DFT results

| Compound | Symmetry | Case | Method | Softest optical mode frequency at q = 0 (negative if unstable) [cm⁻¹] |
|---|---|---|---|---|
| Pb2SSe | R-3m | +1.5% shear strain between [1-100] and [0001] | DFT (PBE) | 24.34 |
| MgZn₃O₄ | P4̄m2 | +4.5% uniaxial strain along [110] | DFT (PBEsol) | 103.3 |
| 2H-WSe₂ | P6₃/mmc | - | PBE+D3(BJ) | 26.55 |
| WNb3 | P2/m | - | PET-OMat-S (machine-learned potential) | 123.4 |